First-principles data

* a shorted capacitor of tetragonal (P4mm) PbTiO3 (001) between Pt(001) electrodes, 21 cation planes thick, ending in TiO2, fcc Pt strained to fit the film, abrupt single-domain model: HSE06 band edges on the r2SCAN+rVV10 line-up (remark: this method missed its lab check) electron barrier (interface that the polarization points away from) 1.36 eV, electron barrier (interface that the polarization points toward) 0.90 eV, hole barrier (interface that the polarization points away from) 1.57 eV, hole barrier (interface that the polarization points toward) 2.03 eV
* gas-phase reaction InCl2I → InCl2 + I: ωB97M-V//PBE0-D3(BJ) (remark: not checked against measurements) bond dissociation enthalpy at 298 K 246.1 kJ/mol, Gibbs energy of reaction at 298 K and 1 bar 207 kJ/mol, Gibbs energy of reaction at 500 K and 1 bar 180 kJ/mol, Gibbs energy of reaction at 700 K and 1 bar 152 kJ/mol
* carbon (space group #227), under uniaxial tension along [211], all other stress components relaxed: r²SCAN stiffness of the softest long-wavelength acoustic wave (at 12.5% tensile strain) 134.3 GPa
* surface-bound CH$_{2}$OH on (001)-oriented, Mo/N-terminated beta-phase Mo$_{2}$N: RPBE//rev-vdW-DF2 (remark: the same calculation in rev-vdW-DF2 missed its lab check; the program warned about an electronic state) formation energy (against CH4(g), H2O(g) and H2(g)) 1.34 eV
* second transition state in the aqueous cleavage of the Si-Si bond of Si(AsH2)(SiH3)(OH)-SiH3 (a cluster model of silicon with arsenic) by F⁻, 3 further explicit waters, etchant at 1 mol/L, associative path; at this point: Si-Si breaks and H transfer: B3LYP-D4/C-PCM Si-Si distance (bond to the leaving group) 3.518 Å, magnitude of the imaginary frequency 72 cm-1
* amorphous SiO$_{2}$ on an amorphous InGaZnO$_{4}$ substrate (structural model 2), O atom (bonded to 2 Ga at 1.86 to 1.96 Å and 1 Zn at 1.93 Å; 3.1 Å from the defect's centre; 3.4 Å into the amorphous InGaZnO4 from the interface) at an O vacancy with added 2 F (charge 0; 2.9 Å into the amorphous InGaZnO4 from the interface) in a stack: HSE06 ΔSCF (remark: atoms' shifts narrowly missed their lab check; one small model of the interface; includes a wider rearrangement of the stack) core-level O 1s binding-energy shift (relative to the same atom without the defect) -0.72 eV
* near-surface N out-diffusion in W(110), adsorbed nitrogen at 5.3 atoms per nm² (3 per cell), only the most loosely bound atom below the surface, moving from its most favorable site between 2.15 and 4.3 Å deep to the most favorable one at most 2.15 Å deep: rev-vdW-DF2 + harmonic transition-state theory (remark: not checked against measurements) log10 of the rate constant in s⁻¹ (200 °C) 0.2, log10 of the rate constant in s⁻¹ (300 °C) 2.4, log10 of the rate constant in s⁻¹ (400 °C) 4.0
* Si$_{0.5}$Ge$_{0.5}$(100)-(2×1) surface, each dimer atom capped by one H, etch step (*Ge)SiF3 + HF(g) → *GeH + SiF4(g) (HF breaking the last Si-Ge back bond; once the site has reacted with 2 HF), reactant-state bonds at one Si centre: r(Si–F) = 1.58/1.59/1.59 Å, r(Si–Ge) = 2.37 Å, cell area = 1.22 nm²: HSE06-D3(BJ)//r2SCAN+rVV10 (remark: not checked against measurements; one random arrangement of the alloy) adsorption energy before reaction (negative if bound) -0.23 eV, reaction energy (from the separated reactants to the separated products) -1.13 eV, reaction energy (from the separated reactants to the adsorbed products, before desorption) -1.44 eV, desorption energy of the gaseous product 0.31 eV